{"formula": "the gas-phase oxidative addition Rh(hfac)(CO) + NH3 → RhH(hfac)(NH2)(CO)", "case": "hfac: hexafluoroacetylacetonate", "xc": "PW6B95-D3(BJ)//ωB97X-D3(BJ)", "remark": "the same calculation in ωB97M-V missed its lab check on activation energies", "enthalpy of activation at 298 K (singlet pathway, from separated reactants) [kJ mol⁻¹]": 0.4}
{"formula": "oxidation of the Si–Sn bond in the SiGeSn cluster model SiH₂(OH)-SnH₃ by HO₂⁻ in water", "case": "3 additional explicit water molecules, 1 M etchant, stepwise oxidation", "xc": "ωB97M-V/C-PCM//B3LYP-D4", "remark": "this method missed its lab check; the change with temperature is unreliable", "base-10 logarithm of the per-bond Eyring rate in s⁻¹ at 80 °C and an etchant concentration of 1 mol L⁻¹": 7.2}
{"formula": "clean (110) surface of tungsten", "case": "bis(ethylbenzene)molybdenum adsorbed on a full inhibitor layer of butylphosphonic acid (bound by BuPO3H2 → PC4H10O3* + ½ H2; 5.4 per nm²), slab cell with a surface area of 1.48 nm²", "xc": "rev-vdW-DF2//r2SCAN+rVV10", "remark": "not checked against measurements", "molecular E_ads, negative for exothermic adsorption [eV]": -0.57}
{"formula": "amorphous In-Ga-Zn oxide (In:Ga:Zn = 1:1:4)", "case": "In atom (with a share of the trapped electrons; neighbours O at 2.17, 2.17 and 2.43 Å; nearest metal Zn at 2.70 Å; 1.08 Å from the defect) at an O vacancy (charge 0; the missing O was bonded to 1 In, 1 Ga and 1 Zn; nearest metals In at 1.1 Å, Zn at 1.8 Å, Ga at 2.9 Å, Zn at 3.1 Å and Zn at 3.3 Å)", "xc": "LAK ΔSCF on r2SCAN geometries", "remark": "not checked against measurements; a learned potential made the glass", "In 3d XPS binding energy shift vs. the mean over In atoms in the defect-free film [eV]": 0.25}
{"formula": "the (31-42) twin boundary in hcp Os", "xc": "DFT (r2SCAN)", "remark": "not checked against measurements", "separation energy [J m⁻²]": 5.67}
{"formula": "a-Ta₂O₅ with a surface OH coverage of 4.7 per nm²", "case": "reaction O-H* + Hf(OtBu)4 → O-Hf(OtBu)3* + tBuOH (Hf(OtBu)4 = tetrakis(tert-butoxo)hafnium), lateral cell area 1.27 nm², under 10 Pa of gas", "xc": "transition-state theory on rev-vdW-DF2//r2SCAN+rVV10", "remark": "not checked against measurements; one patch of a glass that a learned potential made; the slab has a lower form", "Ea,des of the gaseous product at 250 °C (Arrhenius) [eV]": 0.74, "log10 k_des (k_des in s⁻¹) for the gaseous product at 250 °C": 12.0}
{"formula": "reaction Ru(Me-amd)* → Ru* + Me-amd* on Ru(10-15)", "case": "Me-amd: N,N'-dimethylacetamidinate", "xc": "rev-vdW-DF2", "remark": "this method puts whole depositions too far uphill", "ΔE_rxn (species adsorbed separately) [eV]": -0.16}
{"formula": "Si₂₇C₁₈O₄₅H₅₄ supercell representing low-k OSG (SiCOH) with 2 terminal methyls per 3 Si", "case": "reaction Si-O + HF → Si-F + H-O of one molecule with one Si-O bond, one representative site, d(Si–O) = 1.61 Å, ∠Si–O–Si = 145°, attacked Si bound to 4 O, leaving O to 2 Si", "xc": "rev-vdW-DF2 on r2SCAN+rVV10 geometries", "remark": "not checked against measurements; the glass is a bond-switching model", "reactant complex energy with respect to the isolated molecule and the empty glass [eV]": -0.43}
{"formula": "3C-SiC", "sg": "F-43m", "case": "interstitial P, charge +5", "xc": "DFT (r2SCAN)", "interatomic separation r(P-C) for the 2 C atoms closest to P [Å]": 1.75, "force constant k of the P–C stretch (2 nearest C atoms) [eV/Å²]": 14.2, "P–C distance (3rd to 4th nearest C atoms) [Å]": 1.91, "radial force constant per pair for the 3rd to 4th shortest P–C distances [eV/Å²]": 4.1, "distance between P and its nearest Si neighbour [Å]": 2.40, "radial force constant of the shortest P–Si pair [eV/Å²]": 8.4}
{"formula": "pristine monoclinic HfO₂(1̄11)", "case": "Hf atom (bonded to 4 Cl, and to 2 O of the surface) of intact adsorbed HfCl4, areal coverage of 0.76 per square nanometer", "xc": "PBEsol ΔSCF on r2SCAN+rVV10 geometries", "remark": "not checked against measurements; partly dissociated, with a bond stretched by over 18%; less sure for a transition metal in a compound", "Hf 4f7/2 core-level shift with respect to Hf bound to 4 Cl atoms in gaseous HfCl₄ [eV]": -1.98}
{"formula": "HfSiO₄ glass", "case": "reaction Si-O + H2O → Si-OH + H-O of one molecule with one Si-O bond, at one 1.59 Å bond picked for a low transition state, with the attacked Si bonded to 4 O, and the leaving O to 1 Si and 1 Hf at an angle of 117° to the bond, with the molecule beside it, before it reacts", "xc": "r2SCAN+rVV10", "remark": "a learned potential made the glass; other bonds change too", "atoms-in-molecules (AIM) charge on the Si undergoing attack [e]": 3.24, "leaving O Bader charge [e]": -1.46, "Bader effective charge of the O atom originating from the molecule [e]": -1.29, "Bader charge on the transferred H atom [e]": 0.67}
{"formula": "amorphous In-Ga-Zn oxide (In:Ga:Zn = 2:1:1)", "case": "Ga atom (bonded to 4 O; 3.75 Å from the defect) at an O vacancy holding two H (charge 0; as two H on metals; the missing O was bonded to 4 In; nearest metals In at 1.9 Å, In at 2.4 Å, In at 2.6 Å, In at 3.5 Å and In at 3.6 Å)", "xc": "DFT (r2SCAN)", "remark": "such values missed their lab check; a learned potential made the glass; includes a lasting rearrangement of the glass", "NQCC C_Q for Ga-71 [MHz]": 21.7, "electric field gradient asymmetry parameter": 0.42}
{"formula": "reactant-side complex on the gas-phase pathway from MoCl₅ + SiF(OH)(OSiH₃)₂ to Mo(OSiF(OSiH₃)₂)Cl₄ + HCl", "case": "doublet; second reactant: a molecular model of a silanol beside a fluoride; surface modeled: silica", "xc": "r2SCAN-D4//ωB97X-D3(BJ)", "remark": "not checked against measurements", "ΔH_298 with respect to the isolated reactants [kJ mol⁻¹]": -61.3}
{"formula": "clean (110) surface of molybdenum", "case": "MoO2Br2 adsorbed on a full inhibitor layer of (dimethylamino)trimethylsilane (bound by SiMe3(NMe2) → SiC5H14N* + ½ H2; 2.0 per nm²), lateral cell area 1.54 nm², under 10 Pa of gas", "xc": "transition-state theory on r2SCAN+rVV10", "remark": "not checked against measurements; the inhibitors move aside, over an unknown barrier; with estimated vibrations", "log10(equilibrium coverage) of the molecularly adsorbed species at 400 °C, as a fraction of sites and with reactions neglected": 0.0}
{"formula": "Cl in place of one Si atom 0.3 Å below the Si-terminated C49-TiSi2(021) surface", "case": "axes a < c < b, Cl relaxes off the site", "xc": "BEEF-vdW on rescaled rev-vdW-DF2 geometries", "remark": "the same calculation in rev-vdW-DF2 missed its lab check on pure metals; the real surface would probably be partly covered by its own adatoms", "energy to replace one silicon atom with chlorine, referred to gaseous HCl less half a molecule of H₂ and to solid silicon [eV]": -0.84, "segregation energy E_seg with respect to the same type of site at a depth of 5.1 Å (negative if this site is favoured) [eV]": -3.77}
{"formula": "sapphire (Al₂O₃)", "case": "chlorine substitutional on oxygen paired with the oxygen self-interstitial (Cl_{O}–Oᵢ), C1 geometry, q = +1", "xc": "RPBE at r2SCAN's lattice", "remark": "the structure may be metastable in r2SCAN", "O-O bond distance at the defect site [Å]": 1.426}
{"formula": "HfH₂F⁺ → H⁺ + HfHF in the gas phase", "xc": "ωB97M-V//ωB97X-D3(BJ)", "remark": "not checked against measurements; spin-contaminated", "0 K dissociation energy [eV]": 9.19}
{"formula": "otherwise H-covered Ge(001)-2×1, with its top layer of Si", "case": "band of the antisymmetric stretch of H bonded to two Si (one mode per cell) at the reacting site after the step Cl* + H* → HCl(g) (with both atoms from the first of two neighbouring top atoms that aren't dimerised (SiH-Cl and SiH-H); each site atom also has an outer H), A_cell = 2.6 nm²", "xc": "rev-vdW-DF2", "remark": "the product may have lower forms", "vibrational frequency in the harmonic approximation [1/cm]": 1554}
{"formula": "amorphous InGaZnO₄ quenched at 3 K/ps", "case": "O atom (bonded to 2 In and 1 Ga at 1.93 to 2.21 Å), quenched structure 2, no defects", "xc": "r2SCAN with semicore states", "remark": "such values missed their lab check; a learned potential made the glass", "electric quadrupole coupling constant C_Q of the O-17 nucleus [MHz]": 4.73}
{"formula": "α-quartz SiO₂", "sg": "P3₂21, No. 154", "case": "arsenic substitutional on silicon paired with a phosphorus substitutional on silicon (As_{Si}–P_{Si}), +1 charge state, S = 1/2, symmetry close to C1", "xc": "PBEsol on HSE06 geometries", "remark": "this charge is never the stable one", "sum of As atomic spin populations [electrons]": 0.36, "sum of O atomic spin populations [electrons]": 0.61, "sum of P atomic spin populations [electrons]": 0.01, "sum of Si atomic spin populations [electrons]": 0.01}
{"formula": "amorphous oxide of In and Zn in the atomic ratio 1:5", "case": "O atom (bonded to 4 Zn; 2.74 Å from the defect) at an O vacancy (charge 0; the missing O was bonded to 1 In and 4 Zn; nearest metals Zn at 1.7 Å, Zn at 1.7 Å, In at 2.3 Å, Zn at 2.3 Å and Zn at 2.4 Å)", "xc": "DFT (r2SCAN)", "remark": "not checked against measurements; a learned potential made the glass; it may ionize in a larger cell; with the core hole its sign may differ", "initial-state O 1s binding energy relative to the average for oxygen in the defect-free film [eV]": 0.45, "initial-state ΔBE(O 1s) vs. the same atom without the defect [eV]": 0.20}
{"formula": "the reaction CH3CHOH* → CH3CHO* + H* on Ir(111)", "xc": "rev-vdW-DF2", "remark": "this method missed its lab check", "activation energy from the adsorbed reactant [eV]": 0.68}
{"formula": "antipolar orthorhombic (Pbca) HfO2 with Y on 6.25% of the cation sites and F on 3.12% of the anion sites", "case": "stress-free, one quasi-random Hf30Y2O62F2 cell", "xc": "HSE06 on r2SCAN+rVV10 geometries", "remark": "not checked against measurements", "theoretical energy band gap (counting any defect levels) [eV]": 6.02}
{"formula": "amorphous In-Ga-Zn oxide (In:Ga:Zn = 1:1:2)", "case": "Zn atom (bonded to 4 O; to 5 O without the defect; 2.27 Å from the defect) at an O vacancy (charge 0; the missing O was bonded to 1 In and 3 Zn; nearest metals In at 1.6 Å, Zn at 1.8 Å, Zn at 2.3 Å, Zn at 2.4 Å and Ga at 3.6 Å)", "xc": "LAK on r2SCAN geometries", "remark": "such values missed their lab check; a learned potential made the glass", "⁶⁷Zn quadrupolar coupling constant C_Q [MHz]": 23.3}
{"formula": "elementary step cyclo[CH₂CH₂CH₂CH₂CH₂CH₂CH₂CH]* → cyclo[CH₂CH₂CH₂CH₂CH₂CH₂CHCH]* + H* on the Cu(111) surface", "xc": "rev-vdW-DF2", "r(C···H) of the scissile bond in the transition structure [Å]": 1.44, "magnitude of the TS imaginary frequency with the slab atoms held fixed [1/cm]": 910, "Bader charge on the adsorbate in the transition state (net) [e]": -0.14, "change in forward activation energy on including zero-point energy [eV]": -0.14}
{"formula": "homogeneous gas reaction MoF₆ + H → MoF₅ + HF (abstraction by H)", "xc": "r2SCAN-D4//ωB97X-D3(BJ)", "remark": "the same calculation in ωB97M-V missed its lab check on activation energies", "enthalpy of the doublet transition state relative to the separated reactants at 298 K [kJ mol⁻¹]": 8.8}
{"formula": "the transition state of the gas-phase ligand exchange Rh(acac)(cod) + Zn(C2H5)2 → Rh(C2H5)(cod) + Zn(C2H5)(acac)", "case": "singlet path; acac: acetylacetonate, cod: 1,5-cyclooctadiene", "xc": "ωB97X-D3(BJ)", "length of the forming Zn–O bond [Å]": 2.11, "forming-bond Zn-O Mayer BO": 0.23}
{"formula": "O at an interstitial site in amorphous Ga-Zn oxide (Ga:Zn = 5:1 at. ratio)", "case": "site that at defect charge 0 hosts a peroxo group, with two O–Ga bonds of 2.06 and 2.07 Å from one O and two of 1.93 and 2.06 Å from the other", "xc": "DFT (r2SCAN)", "remark": "a learned potential made the glass; not checked against measurements, and a related check on crystals missed; the RPA puts such levels lower in energy; one site in one model", "transition level (2-/0) below Ec [eV]": 1.40}
{"formula": "amorphous SiCN:H dielectric whose H atomic fraction is 39% (represented by Si₃₆N₂₂C₂₈H₅₄)", "case": "reaction Si-H + HF → Si-F + H2 of one molecule with one Si-H bond, one representative 1.47 Å bond, attacked Si coordinated by 1 H and 3 N, leaving H by 1 Si", "xc": "rev-vdW-DF2 on r2SCAN+rVV10 geometries", "remark": "barely checked against measurements; the glass is a bond-switching model; probably about 0.2 eV too low, to judge by coupled cluster on molecules", "ΔE‡ (relative to the separated gas molecule and glass) [eV]": 1.14, "transition-state energy above the molecule's lowest state beside the bond [eV]": 1.57}
{"formula": "gaseous AsO2Br", "case": "name: bromodioxoarsenic", "xc": "ωB97X-D3(BJ)", "Hirshfeld charge on As [e]": 0.64, "per-atom O Hirshfeld charge [e]": -0.33, "Hirshfeld charge on Br [e]": 0.03}
{"formula": "perovskite SrTiO3 with 1 La for Sr and 1 Al for Ti in 4 formula units", "case": "lowest arrangement found, (111) film at +2% biaxial strain, space group P1, pseudocubic axes a ≤ b ≤ c", "xc": "DFT-PBEsol", "remark": "not checked against measurements; for one orientation of the dopants", "cell length a [Å]": 3.888, "unit cell parameter b [Å]": 3.895, "c-axis length [Å]": 3.905, "cell volume per formula unit [Å³]": 59.09, "mean bridging-anion bond angle between neighbouring octahedra [°]": 168.5, "maximum deviation of the cell angles from 90° [°]": 1.3}
{"formula": "second intermediate in the aqueous cleavage of the In-O bond of [In(OH)3-OSi(OH)3]⁻ (a cluster model of a silicate of In) by H3PO4", "case": "3 further explicit waters, etchant at 1 mol/L, a path on which the metal first binds the new group; at this point: with the bond whole and a new group other than water on the metal", "xc": "ωB97M-V/SMD//B3LYP-D4", "In-O Wiberg bond order (bond to the leaving group)": 0.24, "partial charge on the central In from IAO population analysis [e]": 1.57, "IAO-derived partial atomic charge on the O being displaced [e]": -0.89}